Simulation summary

HSE06 hybrid DFT predicts that a neutral O interstitial in KCr3O8 (P-1) (36-atom cell) has a largest shift of a host atom of 0.606 Å. DFT-LDA gives a neutral B interstitial (B_i) in Ag6SnZn6 (C2/m) (supercell of 26 atoms) a density of states within about 0.4 eV of the Fermi level of 0.253 states/eV per atom.